DFT results

r2SCAN+rVV10//rev-vdW-DF2 gives the reaction Ru(hfac)2(CO)2* → Ru(CF3C(O)CC(CF3)O)(hfac)(CO)2* + H* on Ru(0001) precovered with 23.9 B per nm² (1.59 nm² cell, hfac: hexafluoroacetylacetonate) (remark: the same calculation in rev-vdW-DF2 missed its lab check on clean surfaces' barriers; the barrier may be too high, as the path starts above the reactants' lowest state; the search may have missed a lower arrangement of the layer; the clean surface was searched harder than the layer) a ΔΔE_TS (covered − clean, each vs. gas phase) of 3.20 eV.